Simulation summary

Formula	Space group	Functional	Remark	Density of states within about 0.2 eV of the Fermi level [states/eV per atom]
VCrN2	#194	PBE	doubtful	0.431